Calculated properties

formula	case	functional	remark	mean bond length in cation layer 1 (counted from the surface, mean of both faces) [Å]	mean bond length in cation layer 2 (counted from the surface, mean of both faces) [Å]
vacuum-separated ZrO2 (110) slab containing 4 cation planes and constructed from the non-centrosymmetric orthorhombic structure (space group Pca2_1)	polar axis along c, clean surfaces	r²SCAN+rVV10	not checked against measurements	2.074	2.138
free-standing HfO2 slab (parent phase: tetragonal P42/nmc, orientation: (110), cation layers: 4)	indices w.r.t. 3.6×3.6×5.2 Å cell, O swapped for 2 F on both sides, 2× per side per 26 Å²	r²SCAN+rVV10	not checked against measurements; the film left that phase as it relaxed, and what it became depends on the search	2.073	2.109